PBEsol gives the platinum silver sulfide Pt2AgS3 (P-3m1, No. 164) a calculated HOMO-LUMO energy gap ΔEHL of 0.052 eV and a calculated maximum gap around the Fermi energy of 0.215 eV. PBEsol gives Fe_{Pd} in barium lanthanum palladium oxide BaLa2PdO5 (P4/mbm, No. 127) (substituted fraction x = 1/4) a calculated HOMO-LUMO energy gap ΔEHL of 0.221 eV. HSE06 gives V_{Ga} (q = 0) (site 2 of 2) in indium gallium aluminum nitride In5Ga2AlN8 (P3m1, No. 156) (supercell size: 48 atoms) a calculated HOMO-LUMO energy gap ΔEHL of 0.149 eV, a total spin moment per cell of 3 μB and a maximum local spin moment of 0.643 μB. vdW-DF2 predicts that Na3FeF6 (P21/c) has a calculated HOMO-LUMO energy gap ΔEHL of 1.299 eV. HSE06 gives the rubidium iron gallium fluoride RbFeGaF6 (P312, No. 149) a calculated HOMO-LUMO energy gap ΔEHL of 3.540 eV and a maximum local spin moment of 3.635 μB. vdW-DF3-opt2 gives Cu_{i} (q = 0) in In3Al4AsSb6 (R3m, No. 160) (supercell size: 42 atoms) a calculated HOMO-LUMO energy gap ΔEHL of 0.000 eV. PBEsol predicts that a neutral Te vacancy in CuHg2GaTe4 (I-4) (32-atom cell) has a calculated HOMO-LUMO energy gap ΔEHL of 0.082 eV. PBEsol predicts that As_{W} in hexagonal WSi2 (substituted fraction x = 1/9) has a calculated HOMO-LUMO energy gap ΔEHL of 0.000 eV. r2SCAN gives V_{Cd} (q = 0) (site 4 of 6) in Cd6HgS6Se (R3m, No. 160) (supercell size: 42 atoms) a calculated HOMO-LUMO energy gap ΔEHL of 0.000 eV. LDA predicts that S_{N} (site 4 of 4) in yttrium scandium nitride YSc6N7 (Immm, No. 71) (substituted fraction x = 1/14) has a calculated HOMO-LUMO energy gap ΔEHL of 0.000 eV. vdW-DF3-opt2 predicts that a neutral Li interstitial in Ga5AlNP5 (Pm) (24-atom cell) has a calculated HOMO-LUMO energy gap ΔEHL of 0.000 eV. HSE06 gives N_{O} (site 1 of 2) in strontium bismuth oxide SrBiO3 (R3, No. 146) (N doping level: 4.17%) a calculated HOMO-LUMO energy gap ΔEHL of 1.316 eV, a total spin moment per cell of 1 μB and a maximum local spin moment of 0.328 μB. N12 gives CdHg6SeTe6 (Imm2) a calculated HOMO-LUMO energy gap ΔEHL of 0.000 eV. r²SCAN+rVV10+SOC gives Cu_{Sn} in NaCl-type SnSe (substituted fraction x = 1/16) a calculated HOMO-LUMO energy gap ΔEHL of 0.000 eV. PBEsol predicts that In substituting for Ga (site 1 of 4) in Ga2AlNP2 (Cm) (1 in 12) has a calculated HOMO-LUMO energy gap ΔEHL of 0.000 eV. PBEsol gives B_{As} (q = 0) in AlB2P2As (Cmc21, No. 36) (supercell size: 72 atoms) (remark: doubtful: it relaxed to a cell whose proportions differ from the given one's by over 8%) a calculated HOMO-LUMO energy gap ΔEHL of 0.000 eV. HSEsol+SOC predicts that Te_{S} (site 2 of 3) in enargite Cu3AsS4 (substituted fraction x = 1/16) has a calculated HOMO-LUMO energy gap ΔEHL of 1.006 eV. rVV10 gives V_{In} (q = 0) (next to 1 Ga, 1 Se and 2 Te) in In3GaTe2Se2 (Pm, No. 6) (supercell size: 32 atoms) a calculated HOMO-LUMO energy gap ΔEHL of 0.000 eV. r²SCAN+D4 gives a neutral Sb-on-In antisite in In2SbBi (P-4m2) (32-atom cell) a calculated HOMO-LUMO energy gap ΔEHL of 0.000 eV. LDA predicts that a neutral Se-on-Te antisite in Hg2Zn2Se3Te (P-4m2) (32-atom cell) has a calculated HOMO-LUMO energy gap ΔEHL of 0.000 eV. r2SCAN predicts that Na_{Al} in C54 RuAl2 (Na doping level: 6.25%) has a calculated HOMO-LUMO energy gap ΔEHL of 0.000 eV. DD-r²SCANH predicts that Fe_{Ru} in sodium ruthenium fluoride NaRuF6 (R-3, No. 148) (substituted fraction x = 1/4) has a calculated HOMO-LUMO energy gap ΔEHL of 5.827 eV, a total spin moment per cell of 12 μB and a maximum local spin moment of 3.336 μB. r2SCAN predicts that intermetallic Zr4CoAg (P4/mcc, No. 124) has a calculated HOMO-LUMO energy gap ΔEHL of 0.000 eV. r2SCAN gives the barium titanium sulfide Ba3Ti2S7 (I4/mmm, No. 139) a calculated HOMO-LUMO energy gap ΔEHL of 0.115 eV.